Crystal  Symmetry  Case  Theory  Remark  Result
theta-Al2O3 (-201) slab model (space group C2/m, 6 cation layers, no substrate)  -  indexed on a 11.8 × 2.9 × 5.6 Å cell, bare  r2SCAN+rVV10  this method missed its lab check  change from the bulk in the spacing between cation layers 1 and 2 (counted from the surface, mean of both faces) -9.0 %; change from the bulk in the spacing between cation layers 2 and 3 (counted from the surface, mean of both faces) 0.8 %; change from the bulk in the spacing between cation layers 3 and 4 (counted from the surface, mean of both faces) -2.1 %
slab model of the antipolar orthorhombic Pbca HfO2 (001) surface (free-standing, 6 cation layers)  -  indexed on a 10.0 × 5.2 × 5.0 Å cell, at -1.5% biaxial strain, bare  r2SCAN+rVV10  not checked against measurements  in-plane stress along the cell's 5.14 Å edge (of the equally strained bulk crystal, positive if tensile) -8.86 GPa; in-plane stress perpendicular to the cell's 5.14 Å edge (of the equally strained bulk crystal, positive if tensile) -7.39 GPa; in-plane shear stress magnitude along the cell's 5.14 Å edge (of the equally strained bulk crystal) 0.01 GPa; surface stress along the cell's 5.14 Å edge (positive if tensile) -0.71 N/m; surface stress perpendicular to the cell's 5.14 Å edge (positive if tensile) 2.41 N/m; magnitude of the shear surface stress along the cell's 5.14 Å edge 0.01 N/m
gaseous Rh(Me-amd)(C2H4)⁻  -  doublet, anion of: (N,N'-dimethylacetamidinato)(ethylene)rhodium  ωB97X-D3(BJ)  -  Hirshfeld charge on the Rh atom 0.14 e; Hirshfeld charge on the N,N'-dimethylacetamidinato ligand -0.57 e; Hirshfeld charge on the ethylene ligand -0.57 e; Hirshfeld spin population on the Rh atom 1.00; Hirshfeld spin population on the N,N'-dimethylacetamidinato ligand 0.04; Hirshfeld spin population on the ethylene ligand -0.03
the 180° domain wall on (010) in polar orthorhombic (Pca21) ZrO2  -  with the tetragonal pattern kept and the polar layers shifted by half a cell, at -2% biaxial strain across the polar axis  HSE06 on r2SCAN+rVV10 geometries  not checked against measurements  wall energy 280 mJ/m²; barrier for the whole wall to move one step (with oxygen staying in its cation tetrahedron) 30.3 mJ/m²
a-InGaZnO4 at a low density of 4.75 g/cm³  -  O atom (bonded to 3 In at 2.12 to 2.38 Å), defect-free, quenched sample 3  LAK on r2SCAN geometries  such values missed their lab check; a learned potential made the glass  quadrupole coupling C_Q of ¹⁷O 5.13 MHz
pristine p(2×2)-reconstructed Si(100) with buckled dimers  -  C atom (bonded to 3 H and N; one of 8 alike) of intact adsorbed Zr(NMe2)4, coverage 0.85 per nm²  PBEsol ΔSCF on r2SCAN+rVV10 geometries  its lab check passed, but had no case like this  core-level C 1s binding energy (from the vacuum level of the adsorbate-free surface, calibrated to one measured line) 290.88 eV
ordered Hf0.5Zr0.5O2  P21  point defect C_Zr, an ordered alloy  G0W0 from r2SCAN + r2SCAN relaxation energies  the carriers may be the host's own; a charge may not be stable; the host's gap may be too narrow; the carriers probably lie mostly on the host's atoms; not converged with the cell's size; not checked against measurements  transition level above valence band (+4/+3) 1.10 eV
the aqueous cleavage of the Si-Si bond of Si(SiH3)3-SiH3 (a cluster model of silicon) by HF  -  3 further explicit waters, etchant at 1 mol/L, an alternative to the lowest path found, direct path with no adduct  PBE0-D3(BJ)/SMD//B3LYP-D4  this method missed its lab check  Gibbs energy barrier at 25 °C (largest rise from the reactants or any minimum reached first) 154.1 kJ/mol
a 4-atom Sn cluster on Co(0001)  -  lowest heaped or upright form  RPBE  -  shortest Sn-Sn distance within the cluster 2.98 Å; shortest distance to a surface Co atom 2.50 Å; net Bader charge on the cluster 0.51 e; net Hirshfeld spin moment on the cluster 0.3 μB; adhesion energy against the free cluster frozen in this shape (positive if bound) 6.18 eV
gas-phase dissociative ionization e⁻ + SiH2Et2 → SiH2Et + C2H5⁺ + 2 e⁻  -  -  PBE0-D3(BJ)//ωB97X-D3(BJ)  not checked against measurements  thermochemical threshold energy at 0 K 11.63 eV
Hf(OMe)4 adsorbed on bare Ru(0001)  -  coverage 0.99 per nm², intact  r2SCAN+rVV10  this method missed its lab check; counts from the monomer, though the vapour can be largely dimers  adsorption energy (negative if bound) -2.93 eV
single Mo vacancy at the bcc-Mo(110) surface  -  ideal cut  r²SCAN  not checked against measurements  formation energy (against the bulk) 1.51 eV